Computed values

compound  symmetry  system  method  result  expt.
BaN$_3$Ta  Cmcm  -  r2SCAN meta-GGA  ρ 6.706 g/cc; mean nearest-neighbor separation 1.886 Å; cell parameter a 4.397 Å; lattice parameter b 13.50 Å; lattice parameter c 6.011 Å; mean interatomic distance between tantalum and its 4 nearest neighbouring atoms 1.927 Å  -
ScZn3  Pm-3m  -  r2SCAN meta-GGA  ρ 6.095 g/cc; mean nearest-neighbor separation 2.853 Å; cell parameter a 4.035 Å; ⟨d⟩ from the Sc site to its 12 NNs 2.853 Å  -
TiCu3  P63/mmc  -  r2SCAN meta-GGA  ρ 7.744 g/cc; mean nearest-neighbor separation 2.580 Å; cell parameter a 5.314 Å; lattice parameter c 4.183 Å; ⟨d⟩ from the Cu site to its 12 NNs 2.621 Å  -
B$_3$NP$_2$  P3m1  -  r2SCAN meta-GGA  ρ 3.080 g/cc; mean nearest-neighbor separation 1.767 Å; cell parameter a 3.028 Å; lattice parameter c 14.72 Å; ⟨d⟩ from the N site to its 4 NNs 1.753 Å  -
Cs$_2$SSb$_2$SeTe$_2$  P1  -  HSE06 hybrid DFT  ρ 4.066 g/cc; mean nearest-neighbor separation 2.848 Å; cell parameter a 7.176 Å; lattice parameter b 7.384 Å; lattice parameter c 7.448 Å; mean interatomic distance between cesium and its 5 nearest neighbouring atoms 3.768 Å  -
As$_3$B$_7$P$_2$Sb$_2$  R3m  -  r2SCAN meta-GGA  ρ 5.011 g/cc; mean nearest-neighbor separation 2.047 Å; cell parameter a 3.434 Å; lattice parameter c 58.97 Å; ⟨d⟩ from the B site to its 4 NNs 2.106 Å  -
AlCu$_2$Rh  F$\bar{4}$3m  -  r2SCAN meta-GGA  ρ 8.470 g/cc; mean nearest-neighbor separation 2.539 Å; cell parameter a 5.863 Å; ⟨d⟩ from the Rh site to its 8 NNs 2.539 Å  -
RhSn$_2$  Fm$\bar{3}$m  -1% (001) biaxial strain  r2SCAN meta-GGA  ρ 8.921 g/cc; mean nearest-neighbor separation 2.740 Å; shortest center-to-vertex distance in the Sn coordination polyhedron 2.740 Å; d$_{max}$ from Sn to its first coordination shell 2.740 Å; strain perpendicular to the (001) plane 1.154 %  unstrained RhSn2 (CoGe2 type): density = 9.39 g/cm³ (low-temperature form)
A15 SnTa$_3$  -  -  r2SCAN meta-GGA  ρ 14.80 g/cc; mean nearest-neighbor separation 2.726 Å; cell parameter a 5.295 Å; mean interatomic distance between tantalum and its 14 nearest neighbouring atoms 3.077 Å  a = 5.276 Å (A15)
Pd$_2$PtZr  P4/mmm  -  r2SCAN meta-GGA  ρ 12.87 g/cc; mean nearest-neighbor separation 2.820 Å; cell parameter a 3.988 Å; lattice parameter c 4.051 Å; ⟨d⟩ from the Zr site to its 12 NNs 2.835 Å  -
Ir7Sn  Fm-3m  -  r2SCAN meta-GGA  ρ 20.57 g/cc; mean nearest-neighbor separation 2.754 Å; cell parameter a 7.790 Å; ⟨d⟩ from the Sn site to its 12 NNs 2.754 Å  -
AgFeNi$_2$  R$\bar{3}$m  -  r2SCAN meta-GGA  ρ 9.179 g/cc; mean nearest-neighbor separation 2.498 Å; cell parameter a 2.645 Å; lattice parameter c 25.18 Å; ⟨d⟩ from the Fe site to its 12 NNs 2.547 Å  -